Computed values

When a-(SiO2)0.509(Al2O3)0.139(ZrO2)0.279(B2O3)0.073 is calculated with r²SCAN with HSE06's shift (remark: a learned potential made the glass), the calculated Tauc-plot optical bandgap is 5.62 eV and the index of refraction at 633 nm is 1.648.

We ran r²SCAN+rVV10 on a-Y0.53Hf0.47O1.14N0.4 (remark: a learned potential made the glass) and found that its ρ is 7.273 g/cc, its Young's modulus (Y) is 125 GPa, its average cation CN is 5.97, its average bond length is 2.227 Å and its formation energy is -3.23 eV atom⁻¹.

We ran r²SCAN+rVV10 on amorphous B76H24 at 2.115 g/cm³ (remark: a learned potential made the glass) and found that its Young's modulus (Y) is 248 GPa, its average CN is 6.15, its average bond length is 1.765 Å, its formation energy is 0.132 eV atom⁻¹ and its P is 11 GPa.

We ran r2SCAN on W51Y20Zr17Al12 metallic glass (at.%) (remark: a learned potential made the glass) and found that its ρ is 10.61 g/cc, its average CN is 12.3, its average bond length is 3.056 Å and its formation energy is 0.240 eV atom⁻¹.

We ran r2SCAN on Co60Fe21Nb12Ta7 metallic glass (at.%) (remark: a learned potential made the glass) and found that its ρ is 9.466 g/cc, its average CN is 12.6, its average bond length is 2.606 Å and its formation energy is 0.0684 eV atom⁻¹.

When a-(Al2O3)0.65(P2O5)0.24(B2O3)0.11 is calculated with r²SCAN with HSE06's shift (remark: a learned potential made the glass), the calculated Tauc-plot optical bandgap is 6.57 eV and the index of refraction at 633 nm is 1.579.

When amorphous Hf50La50 oxide is calculated with r²SCAN+rVV10 (remark: a learned potential made the glass), the ρ is 7.731 g/cc, the Young's modulus (Y) is 109 GPa, the average cation CN is 6.59, the average bond length is 2.308 Å and the formation energy is -3.77 eV atom⁻¹.

When a-Ge28Si24Se38S10 (at.%) is calculated with r2SCAN (remark: a learned potential made the glass), the low-frequency dielectric constant is 11.3.

When a-HfO2–TiO2–La2O3 (84.4 mol% HfO2, 11.5 mol% TiO2, 4.2 mol% La2O3) is calculated with r2SCAN (remark: a learned potential made the glass), the low-frequency dielectric constant is 19.6.

We ran r²SCAN+rVV10 on a-Ge21Te36Se43 (at.%) (remark: a learned potential made the glass) and found that its ρ is 4.775 g/cc, its Young's modulus (Y) is 16.0 GPa, its average CN is 2.45, its average bond length is 2.509 Å and its formation energy is -0.0699 eV atom⁻¹.

We ran r²SCAN with HSE06's shift on amorphous Al50Hf36Si14 oxide (remark: a learned potential made the glass) and found that its calculated Tauc-plot optical bandgap is 6.02 eV and its index of refraction at 633 nm is 1.842.

We ran r²SCAN+rVV10 on a-(In2O3)0.465(SnO2)0.326(Ga2O3)0.085(ZnO)0.124 (remark: a learned potential made the glass) and found that its ρ is 6.664 g/cc, its Young's modulus (Y) is 116 GPa, its average cation CN is 5.54, its average bond length is 2.109 Å and its formation energy is -1.79 eV atom⁻¹.

We ran r²SCAN+rVV10 on a-Si23As10Se67 (at.%) (remark: a learned potential made the glass) and found that its ρ is 3.612 g/cc, its Young's modulus (Y) is 12.4 GPa, its average CN is 2.56, its average bond length is 2.326 Å and its formation energy is -0.288 eV atom⁻¹.

When a-Ga17Sb15Te62Se6 (at.%) is calculated with r²SCAN with HSE06's shift (remark: a learned potential made the glass; this method failed a lab check: Tauc gap, between like materials), the calculated Tauc-plot optical bandgap is 0.781 eV.

We ran r²SCAN+rVV10 on a-Si0.78Ca0.22O0.52N0.84 (remark: a learned potential made the glass) and found that its ρ is 2.962 g/cc, its Young's modulus (Y) is 156 GPa, its average cation CN is 4.50, its average bond length is 1.945 Å and its formation energy is -1.86 eV atom⁻¹.

We ran r²SCAN with HSE06's shift on amorphous Ge27Si24Se26Te23 (remark: a learned potential made the glass; this method failed a lab check: Tauc gap, between like materials) and found that its calculated Tauc-plot optical bandgap is 0.908 eV.

We ran r²SCAN with HSE06's shift on a-Ge15Sb35Se50 (at.%) (remark: a learned potential made the glass) and found that its index of refraction at 1550 nm is 3.812.

We ran r²SCAN with HSE06's shift on a-La0.51Al0.49O1.23N0.18 (remark: a learned potential made the glass) and found that its calculated Tauc-plot optical bandgap is 4.25 eV and its index of refraction at 633 nm is 1.980.

We ran r²SCAN with HSE06's shift on a-Ge24Sb15Te21Se40 (at.%) (remark: a learned potential made the glass; this method failed a lab check: Tauc gap, between like materials) and found that its calculated Tauc-plot optical bandgap is 1.03 eV.

When a-Ga12As33Te24Se31 (at.%) is calculated with r²SCAN with HSE06's shift (remark: a learned potential made the glass; this method failed a lab check: Tauc gap, between like materials), the calculated Tauc-plot optical bandgap is 0.868 eV.

When W80Mo20 metallic glass is calculated with r2SCAN (remark: a learned potential made the glass), the ρ is 16.83 g/cc, the average CN is 12.9, the average bond length is 2.888 Å and the formation energy is 0.393 eV atom⁻¹.

We ran r2SCAN on a-(ZrO2)0.78(La2O3)0.22 (remark: a learned potential made the glass) and found that its low-frequency dielectric constant is 23.7.

We ran HSE06 on a-Si0.72Al0.17Sc0.11O1.13N0.49 (remark: a learned potential made the glass) and found that its calculated electronic band gap taking tail states into account is 4.36 eV.

When a-(Ga2O3)0.247(ZnO)0.342(SnO2)0.288(In2O3)0.123 is calculated with r²SCAN with HSE06's shift (remark: a learned potential made the glass), the index of refraction at 633 nm is 2.020.

When amorphous Zn73Ga27 oxide is calculated with r2SCAN (remark: a learned potential made the glass), the low-frequency dielectric constant is 12.2.

We ran r²SCAN+rVV10 on a-Al0.88Sr0.12O0.71N0.49 (remark: a learned potential made the glass) and found that its ρ is 3.301 g/cc, its Young's modulus (Y) is 157 GPa, its average cation CN is 4.50, its average bond length is 1.990 Å and its formation energy is -2.41 eV atom⁻¹.

We ran r2SCAN on amorphous Si50La21B19Ge10 oxide (remark: a learned potential made the glass) and found that its low-frequency dielectric constant is 7.74.

We ran r2SCAN on a-(In2O3)0.575(SiO2)0.189(ZnO)0.157(HfO2)0.079 (remark: a learned potential made the glass) and found that its low-frequency dielectric constant is 14.3.

We ran r2SCAN on a-(Ta2O5)0.389(HfO2)0.611 (remark: a learned potential made the glass) and found that its low-frequency dielectric constant is 17.9.

We ran r²SCAN with HSE06's shift on a-Ge24Sb19Te14Se43 (at.%) (remark: a learned potential made the glass; this method failed a lab check: Tauc gap, between like materials) and found that its calculated Tauc-plot optical bandgap is 1.08 eV.

We ran r²SCAN with HSE06's shift on a-Ge21Te18S61 (at.%) (remark: a learned potential made the glass; this method failed a lab check: Tauc gap, between like materials) and found that its calculated Tauc-plot optical bandgap is 1.35 eV.

We ran r2SCAN on a-(In2O3)0.282(ZnO)0.282(MgO)0.244(SnO2)0.192 (remark: a learned potential made the glass) and found that its low-frequency dielectric constant is 14.7.